Simulation summary

- Cr2FeN [P63/mmc]: GGA-PBEsol near-Fermi-level density of states (DOS, window half-width ≈ 0.2 eV) 0.975 states/eV per atom, modulus of rigidity (Hill average) 141.6 GPa, Hill-averaged Young's modulus 367.2 GPa, elastic constant C11 498.9 GPa, elastic constant C12 157.1 GPa, elastic constant C13 210.1 GPa
- orthorhombic B4 Mn3 [Immm], -2.4% isotropic strain within the (100) plane: LDA near-Fermi-level density of states (DOS, window half-width ≈ 0.2 eV) 0.703 states/eV per atom, spin polarisation near the Fermi level 0.19 %, largest single-site spin moment (m_max) 1.272 Bohr magnetons [expt.: unstrained B4 Mn3 (orthorhombic, Immm): ordered moment 0.44 μB (for Mn, 4.2 K, Mn II site)]
- orthorhombic Al1 Cu3 Pt2 Ta1 Ti1 [Pmm2]: r²SCAN near-Fermi-level density of states (DOS, window half-width ≈ 0.2 eV) 0.585 states/eV per atom
- TiTa2Al2 [P4/mbm]: r2SCAN+SOC near-Fermi-level density of states (DOS, window half-width ≈ 0.2 eV) 0.590 states/eV per atom
- trigonal As1 Bi2 In4 N1 [P3m1], lattice fixed to that of In4NAsSb2: GGA-PBEsol near-Fermi-level density of states (DOS, window half-width ≈ 0.2 eV) 0.340 states/eV per atom
- orthorhombic Au1 Ru1 Y1 [Imma]: SCAN near-Fermi-level density of states (DOS, window half-width ≈ 0.2 eV) 0.708 states/eV per atom
- cubic Ag1 Cu4 Dy1 [F-43m], +2% (111) biaxial strain, out-of-plane dimension fixed: GGA-PBEsol (remark: doubtful) near-Fermi-level density of states (DOS, window half-width ≈ 0.2 eV) 1.497 states/eV per atom, spin polarisation near the Fermi level -60.84 %
- rock-salt GaAs [Fm-3m], lattice fixed to that of GaP: GGA-PBEsol near-Fermi-level density of states (DOS, window half-width ≈ 0.2 eV) 0.475 states/eV per atom, ⟨vF⟩ 10.11 10⁵ m/s
- hexagonal Al6 Mn1 Sn2 [P-62m]: r2SCAN+rVV10 near-Fermi-level density of states (DOS, window half-width ≈ 0.2 eV) 0.296 states/eV per atom, spin polarisation near the Fermi level -14.61 %, largest single-site spin moment (m_max) 1.121 Bohr magnetons
- Mn3Ga2Si [Cmmm]: HSEsol near-Fermi-level density of states (DOS, window half-width ≈ 0.2 eV) 0.433 states/eV per atom, spin polarisation near the Fermi level -33.57 %, largest single-site spin moment (m_max) 3.913 Bohr magnetons
- BaYRe4P4 [P4/mmm], at 3 GPa: GGA-PBEsol near-Fermi-level density of states (DOS, window half-width ≈ 0.2 eV) 0.564 states/eV per atom, modulus of rigidity (Hill average) 60.25 GPa, Hill-averaged Young's modulus 156.5 GPa, elastic constant C11 292.1 GPa, elastic constant C12 68.62 GPa, elastic constant C13 87.59 GPa
- V4ZnAlC2 [P-6m2], +2% uniaxial strain along [1-100]: HISS near-Fermi-level density of states (DOS, window half-width ≈ 0.2 eV) 0.461 states/eV per atom, energy relative to the unstrained structure 4.094 meV atom⁻¹, longitudinal stress in uniaxial tension (+) or compression (−) 5.346 GPa